Calculated properties

According to r2SCAN, tetragonal chalcocite (Cu2S) has a bulk modulus of 103 GPa.
According to r2SCAN, Co2ZnSi (P4/mmm) has a bulk modulus of 197 GPa.
According to r2SCAN, Y2WO6 (P212121) has a bulk modulus of 148 GPa.
According to r2SCAN, Na3Au2Sn (Fmm2) has a bulk modulus of 36 GPa.